{"compound": "α-V₂O₅", "space_group": "Pmmn", "system": "p-type carriers", "method": "r2SCAN + spin-orbit coupling", "Seebeck coefficient at 900 K (doping 1e+18 per cm³) [μV/K]": 847, "Seebeck coefficient at 900 K (doping 1e+19 per cm³) [μV/K]": 648, "Seebeck coefficient at 900 K (doping 1e+20 per cm³) [μV/K]": 450, "Seebeck coefficient at 900 K (doping 1e+21 per cm³) [μV/K]": 256}
{"compound": "Cs₂MnTiSe₄", "space_group": "Fddd", "method": "r2SCAN+rVV10", "vibrational free energy (50 K) [meV/atom]": 22, "vibrational free energy (100 K) [meV/atom]": 14, "vibrational free energy (200 K) [meV/atom]": -16, "vibrational free energy (298 K) [meV/atom]": -56, "vibrational free energy (600 K) [meV/atom]": -225, "vibrational free energy (1000 K) [meV/atom]": -508}
{"compound": "II-Ni₄Nb₂O₉", "method": "r2SCAN+U", "nearest neighbours (Nb–O) [Å]": 1.83, "nearest neighbours (Ni–O) [Å]": 1.98}
{"compound": "Ag₃AuSe₂", "space_group": "I4₁32", "method": "r²SCAN", "isochoric specific heat at 298 K [J/(g K)]": 0.216}
{"compound": "Ag₆CoF₁₂", "space_group": "P1̄", "method": "r2SCAN+U", "rms displacement along one axis at 298 K (Ag) [Å]": 0.130, "rms displacement along one axis at 298 K (Co) [Å]": 0.101, "rms displacement along one axis at 298 K (F) [Å]": 0.163}
{"compound": "kesterite Cu₂BeSnSe₄", "method": "r²SCAN", "rms displacement along one axis at 298 K (Cu) [Å]": 0.126, "rms displacement along one axis at 298 K (Be) [Å]": 0.107, "rms displacement along one axis at 298 K (Sn) [Å]": 0.094, "rms displacement along one axis at 298 K (Se) [Å]": 0.095}
{"compound": "CoCrS₃", "space_group": "P2₁/m", "system": "absolute temperature 300 K", "method": "r²SCAN", "lattice thermal conductivity within one 100 nm grain (a) [W/(m K)]": 5.1, "lattice thermal conductivity within one 100 nm grain (b) [W/(m K)]": 13, "lattice thermal conductivity within one 100 nm grain (c) [W/(m K)]": 3.5}
{"compound": "Sm₃Au₃Bi₄", "space_group": "I4̄3d", "method": "r2SCAN+rVV10", "highest phonon frequency [cm-1]": 147, "mean phonon frequency [cm-1]": 89, "Debye temperature of the mean phonon frequency [K]": 170, "widest phonon gap [cm-1]": 0, "zero point energy [meV/atom]": 16.5, "isochoric specific heat at 298 K [J/(g K)]": 0.131}